Q: What does r2SCAN+rVV10 give for polar orthorhombic (space group No. 29) HfO<sub>2</sub> with Ca on 3.12% of cation sites, compensating V_O on 1.56% and uncompensated V_O on 1.56% of O sites (unstressed, one Hf<sub>31</sub>CaO<sub>62</sub> SQS, uniform polarization inversion, polar → tetragonal → reversed polar)?
A: The volume per cation site (at the transition state) is 33.20 Å³ and the calculated band gap (at the transition state) is 1.9 eV.

Task: estimate the r2SCAN+rVV10 result for tetragonal (P42/nmc) Hf0.5Zr0.5O2 with Lu on 12.5% of the cation sites and compensating vacancies on 3.12% of the O sites (stress-free, one quasi-random Hf14Zr14Lu4O62 cell).
Answer: volume per cation site 33.34 Å³

Task: estimate the r2SCAN+rVV10 result for wurtzite ZnO doped with 33.3% Sr on the cation sites (zero pressure, one Zn<sub>32</sub>Sr<sub>16</sub>O<sub>48</sub> SQS).
Answer: volume per cation site 28.00 Å³, c/a ratio 1.566 and mean internal parameter u 0.3889

Task: estimate the r2SCAN+rVV10 result for magnesium- and hafnium-codoped wurtzite AlN, with 8.33% and 8.33% of cation sites occupied, respectively ((0001) film, equibiaxial strain -1%, one SQS realization, cell contents Al<sub>40</sub>Mg<sub>4</sub>Hf<sub>4</sub>N<sub>48</sub>).
Answer: volume per cation site 21.49 Å³, c/a ratio 1.604, mean internal parameter u 0.3829 and mean in-plane stress (positive if tensile) -4.3 GPa

Q: What does r2SCAN+rVV10 give for polar o-Hf<sub>0.5</sub>Zr<sub>0.5</sub>O<sub>2</sub> co-doped on the cation sublattice with Sc (3.12%) and Ta (3.12%) (unstressed, one Hf<sub>15</sub>Zr<sub>15</sub>ScTaO<sub>64</sub> SQS, uniform polarization inversion, polar → tetragonal → reversed polar)?
A: The volume per cation site (at the transition state) is 33.46 Å³ and the calculated band gap (at the transition state) is 4.4 eV.

Task: estimate the r2SCAN+rVV10 result for polar o-HfO<sub>2</sub> co-doped on the cation sublattice with La (6.25%) and W (3.12%) (zero stress, single Hf<sub>29</sub>La<sub>2</sub>WO<sub>64</sub> SQS cell, homogeneous polarization switching with polar and spacer layers interchanged) (remark: another path to the same state is lower).
Answer: volume per cation site (at the transition state) 35.81 Å³ and calculated band gap (at the transition state) 3.4 eV

Q: What does r2SCAN+rVV10 give for vacancy-compensated Gd-doped Pca2₁ ZrO<sub>2</sub>, Gd on 6.25% of cation sites and vacancies on 1.56% of O sites (biaxially strained (0%) (111) film, single Zr<sub>30</sub>Gd<sub>2</sub>O<sub>63</sub> SQS, coherent polarization reversal by exchange of the polar and nonpolar spacer layers) (remark: 4f levels left out)?
A: The volume per cation site (at the transition state) is 34.35 Å³ and the calculated band gap (at the transition state) is 4.3 eV.

Task: estimate the r2SCAN+rVV10 result for antipolar Pbca-HfO<sub>2</sub> with 3.12% of the host cations replaced by lanthanum and 3.12% by tantalum (zero pressure, one Hf<sub>30</sub>LaTaO<sub>64</sub> SQS).
Answer: volume per cation site 33.17 Å³

Task: estimate the r2SCAN+rVV10 result for Al<sub>0.67</sub>Sc<sub>0.33</sub>N in the NaCl (B1) structure containing 16.7% boron on the metal sites (zero pressure, one Al<sub>24</sub>Sc<sub>16</sub>B<sub>8</sub>N<sub>48</sub> SQS).
Answer: volume per cation site 19.17 Å³

Task: estimate the r2SCAN+rVV10 result for Te-substituted Pca2₁ HfO<sub>2</sub>, 6.25% of cation sites (unstressed, one Hf<sub>30</sub>Te<sub>2</sub>O<sub>64</sub> SQS, uniform polarization inversion, polar → tetragonal → reversed polar) (remark: the tetragonal structure is distorted).
Answer: volume per cation site (at the transition state) 33.85 Å³ and calculated band gap (at the transition state) 3.9 eV

Task: estimate the r2SCAN+rVV10 result for t-phase Hf<sub>0.5</sub>Zr<sub>0.5</sub>O<sub>2</sub> (P42/nmc) with 12.5% Sc (cation-site basis) and 3.12% compensating O vacancies (O-site basis) (coherent with the (111) plane of the polar phase at -2% biaxial strain, in its own most stable orientation, one SQS supercell (Hf<sub>14</sub>Zr<sub>14</sub>Sc<sub>4</sub>O<sub>62</sub>)).
Answer: volume per cation site 32.66 Å³ and mean in-plane stress (positive if tensile) -3.3 GPa

Q: What does r2SCAN+rVV10 give for vacancy-compensated Y-doped Pca2₁ HfO<sub>2</sub>, Y on 6.25% of cation sites and vacancies on 1.56% of O sites ((001) film, equibiaxial strain -3%, one SQS realization, cell contents Hf<sub>30</sub>Y<sub>2</sub>O<sub>63</sub>)?
A: The volume per cation site is 32.16 Å³, the mean polar displacement of the anions from their fluorite sites is 0.290 Å and the mean in-plane stress (positive if tensile) is -15.4 GPa.

Task: estimate the r2SCAN+rVV10 result for wurtzite AlN with Gd on 16.7% of the cation sites ((0001) film at +1% biaxial strain, one quasi-random Al40Gd8N48 cell).
Answer: volume per cation site 23.31 Å³, c/a ratio 1.554, mean internal parameter u 0.3888 and mean in-plane stress (positive if tensile) 3.5 GPa

Task: estimate the r2SCAN+rVV10 result for vacancy-compensated Mg-doped Pca2₁ HfO<sub>2</sub>, Mg on 3.12% of cation sites and vacancies on 1.56% of O sites ((001) film, ε<sub>xx</sub> = ε<sub>yy</sub> = +1%, single SQS cell (Hf<sub>31</sub>MgO<sub>63</sub>), lowest unconstrained switching pathway found, 32 f.u. switched).
Answer: volume per cation site (at the transition state) 33.59 Å³ and calculated band gap (at the transition state) 4.6 eV

Q: What does r2SCAN+rVV10 give for silicon-doped tetragonal-phase HfO<sub>2</sub> (P42/nmc), doping level 6.25% of cation sites (coherent with the (111) plane of the polar phase at -3% biaxial strain, in its own most stable orientation, one SQS supercell (Hf<sub>30</sub>Si<sub>2</sub>O<sub>64</sub>)) (remark: the tetragonal cell is distorted, and is tetragonal only on average)?
A: The volume per cation site is 33.02 Å³ and the mean in-plane stress (positive if tensile) is -2.0 GPa.

Task: estimate the r2SCAN+rVV10 result for Pca2₁ HfO<sub>2</sub> with 6.25% V on cation sites and 3.12% N on anion sites (zero stress, single Hf<sub>30</sub>V<sub>2</sub>O<sub>62</sub>N<sub>2</sub> SQS cell, homogeneous polarization switching with polar and spacer layers interchanged).
Answer: volume per cation site (at the transition state) 34.76 Å³ and calculated band gap (at the transition state) 2.7 eV

Task: estimate the r2SCAN+rVV10 result for rock salt GaN with In on 4.17% of the cation sites (stress-free, one quasi-random Ga46In2N48 cell).
Answer: volume per cation site 18.94 Å³

Q: What does r2SCAN+rVV10 give for ZrO<sub>2</sub> (polar orthorhombic, Pca2_1) co-doped with Al on 3.12% and Y on 3.12% of cation sites, with charge-compensating vacancies on 1.56% of the O sublattice (zero pressure, one Zr<sub>30</sub>AlYO<sub>63</sub> SQS)?
A: The volume per cation site is 34.09 Å³ and the mean polar displacement of the anions from their fluorite sites is 0.250 Å.

Q: What does r2SCAN+rVV10 give for wurtzite GaN doped with 33.3% Y on the cation sites ((0001) film, ε<sub>xx</sub> = ε<sub>yy</sub> = +1%, single SQS cell (Ga<sub>32</sub>Y<sub>16</sub>N<sub>48</sub>), lowest unconstrained switching pathway found, 48 f.u. switched)?
A: The volume per cation site (at the transition state) is 26.92 Å³, the c/a ratio (at the transition state) is 1.538 and the calculated band gap (at the transition state) is 1.9 eV.

Q: What does r2SCAN+rVV10 give for AlN in the layered hexagonal phase, with the layers constrained to be flat (-2% biaxial strain relative to the wurtzite phase's (0001) plane)?
A: The volume per cation site is 18.04 Å³, the c/a ratio is 1.481 and the mean in-plane stress (positive if tensile) is -52.8 GPa.

Task: estimate the r2SCAN+rVV10 result for rock-salt GaN co-doped with 25 at.% Zn and 25 at.% Zr (cation basis) (zero pressure, one Ga<sub>24</sub>Zn<sub>12</sub>Zr<sub>12</sub>N<sub>48</sub> SQS).
Answer: volume per cation site 20.83 Å³

Task: estimate the r2SCAN+rVV10 result for monoclinic (P21/c) Hf0.5Zr0.5O2 with Gd on 6.25% of the cation sites and compensating vacancies on 1.56% of the O sites (clamped to the polar phase's (111) plane at +2% biaxial strain, in its own lowest orientation, one quasi-random Hf15Zr15Gd2O63 cell).
Answer: volume per cation site 34.05 Å³ and mean in-plane stress (positive if tensile) -2.7 GPa

Task: estimate the r2SCAN+rVV10 result for titanium-doped tetragonal-phase Hf<sub>0.5</sub>Zr<sub>0.5</sub>O<sub>2</sub> (P42/nmc), doping level 6.25% of cation sites (coherent with the (111) plane of the polar phase at -1% biaxial strain, in its own most stable orientation, one SQS supercell (Hf<sub>15</sub>Zr<sub>15</sub>Ti<sub>2</sub>O<sub>64</sub>)) (remark: the tetragonal cell is distorted, and is tetragonal only on average).
Answer: volume per cation site 33.52 Å³ and mean in-plane stress (positive if tensile) 0.1 GPa

Task: estimate the r2SCAN+rVV10 result for wurtzite Al<sub>0.75</sub>Sc<sub>0.25</sub>N doped with 8.33% La on the cation sites ((0001) film, equibiaxial strain +3%, one SQS realization, cell contents Al<sub>32</sub>Sc<sub>12</sub>La<sub>4</sub>N<sub>48</sub>).
Answer: volume per cation site 24.52 Å³, c/a ratio 1.453, mean internal parameter u 0.4088 and mean in-plane stress (positive if tensile) 7.6 GPa

Task: estimate the r2SCAN+rVV10 result for polar o-ZrO<sub>2</sub> co-doped on the cation sublattice with La (12.5%) and Nb (12.5%) (zero pressure, one Zr<sub>24</sub>La<sub>4</sub>Nb<sub>4</sub>O<sub>64</sub> SQS) (remark: the polar phase is strongly distorted).
Answer: volume per cation site 35.57 Å³ and mean polar displacement of the anions from their fluorite sites 0.159 Å

Task: estimate the r2SCAN+rVV10 result for Hf<sub>0.5</sub>Zr<sub>0.5</sub>O<sub>2</sub> (polar orthorhombic, Pca2_1) co-doped with La on 6.25% and Sc on 6.25% of cation sites, with charge-compensating vacancies on 3.12% of the O sublattice (zero pressure, one Hf<sub>14</sub>Zr<sub>14</sub>La<sub>2</sub>Sc<sub>2</sub>O<sub>62</sub> SQS) (remark: the polar phase is strongly distorted).
Answer: volume per cation site 34.10 Å³ and mean polar displacement of the anions from their fluorite sites 0.198 Å

Q: What does r2SCAN+rVV10 give for layered hexagonal (held flat) AlN with Lu on 8.33% of the cation sites (clamped to the wurtzite phase's (0001) plane at +1% biaxial strain, one quasi-random Al44Lu4N48 cell)?
A: The volume per cation site is 19.46 Å³, the c/a ratio is 1.387 and the mean in-plane stress (positive if tensile) is -24.9 GPa.

Task: estimate the r2SCAN+rVV10 result for t-phase ZrO<sub>2</sub> (P42/nmc) with 12.5% Nd (cation-site basis) and 3.12% compensating O vacancies (O-site basis) (zero pressure, one Zr<sub>28</sub>Nd<sub>4</sub>O<sub>62</sub> SQS).
Answer: volume per cation site 34.38 Å³

Task: estimate the r2SCAN+rVV10 result for orthorhombic antipolar HfO<sub>2</sub> (space group No. 61, Pbca) containing strontium on 3.12% of its cation sites and charge-balancing oxygen vacancies on 1.56% of its O sites (coherent with the (111) plane of the polar phase at +3% biaxial strain, in its own most stable orientation, one SQS supercell (Hf<sub>31</sub>SrO<sub>63</sub>)).
Answer: volume per cation site 34.48 Å³ and mean in-plane stress (positive if tensile) 10.5 GPa

Task: estimate the r2SCAN+rVV10 result for HfO<sub>2</sub> (polar orthorhombic, Pca2_1) co-doped with Al on 3.12% and Gd on 3.12% of cation sites, with charge-compensating vacancies on 1.56% of the O sublattice (zero pressure, one Hf<sub>30</sub>AlGdO<sub>63</sub> SQS).
Answer: volume per cation site 33.37 Å³ and mean polar displacement of the anions from their fluorite sites 0.256 Å

Task: estimate the r2SCAN+rVV10 result for wurtzite GaN doped with 41.7% Er on the cation sites (zero pressure, one Ga<sub>28</sub>Er<sub>20</sub>N<sub>48</sub> SQS).
Answer: volume per cation site 27.19 Å³, c/a ratio 1.545 and mean internal parameter u 0.3916

Q: What does r2SCAN+rVV10 give for vacancy-compensated Mg-doped Pca2₁ ZrO<sub>2</sub>, Mg on 3.12% of cation sites and vacancies on 1.56% of O sites ((111) film, equibiaxial strain -3%, one SQS realization, cell contents Zr<sub>31</sub>MgO<sub>63</sub>)?
A: The volume per cation site is 32.80 Å³, the mean polar displacement of the anions from their fluorite sites is 0.290 Å and the mean in-plane stress (positive if tensile) is -12.0 GPa.